{"formula": "Fm-3m LiCl(100) deposited on Ia-3 Sc2O3(100)", "xc": "r²SCAN+rVV10", "work of separation [J/m²]": 0.749, "d_min (film–substrate) [Å]": 1.78, "interface dipole potential step ΔV [eV]": -0.587}
{"formula": "AgTaO3/CaSnO3 heterojunction on a (001) GdScO3 substrate", "xc": "a dielectric-dependent hybrid + SOC", "VBO (AgTaO3 − CaSnO3) [eV]": 1.30, "theoretical Eg(AgTaO3) [eV]": 3.29, "theoretical Eg(CaSnO3) [eV]": 4.93}
{"formula": "Fm-3m Ar(100) on P4/mbm RbAlF4(001)", "xc": "r²SCAN+rVV10 with HSE06 band edges", "VBO (Ar − RbAlF4) [eV]": -3.52, "CBO (Ar − RbAlF4) [eV]": -2.77}
{"formula": "Pm-3m KMgF3(100) on Pnma BaCO3(101)", "xc": "r²SCAN+rVV10 with HSE06 band edges", "VBO (KMgF3 − BaCO3) [eV]": -2.32, "CBO (KMgF3 − BaCO3) [eV]": 1.22}